Formula, Space group, Functional, Magnetic moment [μ_B/atom]
Ba₇Cd₂Zn₄Hf₄O₂₁, #65, DFT-r2SCAN, 0.00